First-principles data

With EAM (force field), we obtain for CoNi2Fe3 (C2/m) (remark: doubtful: the cell and its end members may not have kept one structure) a mixing energy relative to NiFe and CoFe in the P4/mmm structure of 13.18 meV per atom.